{"formula": "GaAlIn2O6", "sg": "No. 146", "xc": "PET-OMAD-S+D3(BJ) (machine-learned potential)", "mean atomic volume [Å³/atom]": 11}
{"formula": "BaTaTe3", "sg": "P63/mmc", "xc": "PBEsol", "mean atomic volume [Å³/atom]": 31}
{"formula": "AlInP2", "sg": "No. 115", "case": "+1.6% uniaxial deformation along [001]", "xc": "GFN1-xTB (tight binding)", "mean atomic volume [Å³/atom]": 24}
{"formula": "FePtNi2", "sg": "Pmm2", "case": "+1.5% uniaxial strain along [100]", "xc": "PBEsol", "mean atomic volume [Å³/atom]": 12}